Computed values

- amorphous InGaZnO4, O atom (bonded to 1 In and 3 Ga; 2.30 Å from the defect) at an O vacancy holding one H (charge -1; as H on metal; the missing O was bonded to 2 Ga and 1 Zn; nearest metals Ga at 1.9 Å, Zn at 2.1 Å, Ga at 2.7 Å, Ga at 3.1 Å and Zn at 3.4 Å): LAK on r2SCAN geometries (remark: such values missed their lab check; a learned potential made the glass; it may ionize in a larger cell; metals trap two of the electrons, and in HSE06 such forms are almost never as stable as charge +1) ¹⁷O quadrupolar coupling constant C_Q -2.49 MHz